Computed values

| compound | symmetry | case | method | result |
|---|---|---|---|---|
| HfO₄Sn | P3̄m1, No. 164 | - | MACE-MPA-0 (machine-learned potential) | atomic volume 30.2 A^3/atom |
| AlAs₃Ga₅P₃ | Cm, No. 8 | -2% uniaxial strain along [100] | PET-OMat-S (machine-learned potential) | strain energy 2.284 meV per atom; uniaxial tensile stress (negative in compression) -1.609 GPa |